{"formula": "LiBi7SbInTe14", "sg": "Pm", "xc": "PBE+D3(BJ)", "mean interatomic distance between bismuth and its 6 nearest neighbouring atoms [angstrom]": 3.151, "mean interatomic distance between antimony and its 6 nearest neighbouring atoms [angstrom]": 3.100}
{"formula": "CO2(0001)", "sg": "P3_121", "case": "6.1 Å thick film", "xc": "DFT (PBE)", "E_vac − E_VBM [eV]": 9.29}